Simulation summary

| crystal | space group | case | theory | remark | interaction energy of the pair (negative for attraction) [eV] |
|---|---|---|---|---|---|
| Fe8Al7Pt | I4/mmm | close pair | r2SCAN meta-GGA | doubtful: it includes the strain energy of another functional's geometry | -4.890 |
| Mg8PSe7 | Cm | large pair separation | SCAN+rVV10 | doubtful: it includes the strain energy of another functional's geometry | -0.038 |
| SnPd7Te8 | P2/m | intermediate pair | HSEsol | doubtful: it includes the strain energy of another functional's geometry | -0.204 |
| Zr6Ni2Si5Ge | P1 | near configuration | mBEEF | doubtful: it includes the strain energy of another functional's geometry | -0.018 |